First-principles data

monoclinic Ra3NBr3 (C2/m, No. 12) by r2SCAN+rVV10 => Ra–N nearest-neighbor distance 2.46 Å, Ra–Br nearest-neighbor distance 3.33 Å
orthorhombic CaBiO(CO3)F (Pcca, No. 54) by r2SCAN shifted to the HSE06 gap + spin-orbit coupling => photon energy hν at the 1 per micron onset of direct absorption 4.26 eV, theoretical E_onset − E_g 0.64 eV, photon energy hν at the 10 per micron onset of direct absorption 5.19 eV, direct-transition absorption coefficient α(589 nm) 0.00 per μm, theoretical maximum power conversion efficiency of a 0.5 μm thick solar cell from direct absorption 0.1 %
tetragonal Ag5OF4 (I4/m, No. 87) by DFT-r2SCAN => Fermi-level density of states 0.45 per eV per atom
monoclinic Sr3Pt4In2 (C2/m, No. 12) by DFT-r2SCAN => product of resistivity and electron mean free path along the least favourable axis 47.0 ×10⁻¹⁶ Ω m²
orthorhombic Y3Cu4Ge4 (Immm, No. 71) by DFT-r2SCAN => lightness in the CIE L*a*b* color space 73, a* 3, b* value -2, metric chroma C*_ab 3
tetragonal BaAg6Bi2 (P4/mmm, No. 123) by r2SCAN+rVV10 => stiffness matrix element C11 99.3 GPa, stiffness matrix element C12 18.9 GPa, stiffness matrix element C13 52.8 GPa, stiffness matrix element C33 90.5 GPa, stiffness matrix element C44 18.1 GPa, stiffness matrix element C66 5.8 GPa
rhombohedral CaAu4Ga2Al (R-3m, No. 166) by DFT-r2SCAN => product of resistivity and electron mean free path along the least favourable axis 36.2 ×10⁻¹⁶ Ω m²
hexagonal Zr3Ni2RhAl3 (P-62m, No. 189) by DFT-r2SCAN => mean ε2 over 800–2500 nm (interband only, no Drude term) 28
monoclinic Sc4Nb2Ga3N3 (C2/c, No. 15) by DFT-r2SCAN => Nb–N nearest-neighbor distance 2.13 Å, Sc–N nearest-neighbor distance 2.18 Å, closest Ga–Ga contact distance 2.75 Å
tetragonal CaPbCu2F8 (I-4, No. 82) by r2SCAN+U => Pb 6s orbital occupancy per atom 1.9, barycentre of the filled part of the Pb 6s band referenced to the valence band edge E_v -4.07 eV, Pb 6p orbital occupancy per atom 0.6, barycentre of the filled part of the Pb 6p band referenced to the valence band edge E_v -3.57 eV, Cu 3d orbital occupancy per atom 9.1, barycentre of the filled part of the Cu 3d band referenced to the valence band edge E_v -3.16 eV
La2Rh2In3 (C2/m) by DFT-r2SCAN => lanthanum electric field gradient (V_zz) -7.52 ×10²¹ V/m², η of the EFG at La 0.81, absolute value of eQV_zz/h at the lanthanum nucleus 37.5 MHz, highest-frequency La NQR line 7.47 MHz, rhodium electric field gradient (V_zz) 11.6 ×10²¹ V/m², η of the EFG at Rh 0.03
Ni2IrTe6 (C2/m) by r2SCAN+rVV10 => stiffness matrix element C44 21.5 GPa, stiffness matrix element C55 23.1 GPa, stiffness matrix element C66 43.5 GPa, stiffness matrix element C15 16.1 GPa, stiffness matrix element C25 -9.3 GPa, stiffness matrix element C35 5.4 GPa